First-principles data

Calculations on Be on C's site in 4H-SiC in P63mc (4H polytype, quasi-cubic (k) C site, charge +4, Be relaxed off the site, like an interstitial beside a vacancy, no free-carrier scattering, averaged over directions) with PBEsol (partly with r2SCAN force constants) + T-matrix and Boltzmann transport (remark: the same calculation in r2SCAN missed its lab check on dopants that give free carriers; the defect's scattering is probably a little low; from a small supercell, whose images affect the defect strongly) yield a lattice contribution to the thermal conductivity at 300 K with 1 × 10¹⁷ defects per cm³ of 423 W/(m·K), a lattice thermal conductivity at 300 K for a defect concentration of 1 × 10¹⁸ cm⁻³ of 408 W/(m·K), a phononic thermal conductivity at 300 K with 1 × 10¹⁹ defects per cubic centimetre of 326 W/(m·K) and a lattice thermal conductivity at 300 K for a defect concentration of 1 × 10²⁰ cm⁻³ of 176 W/(m·K).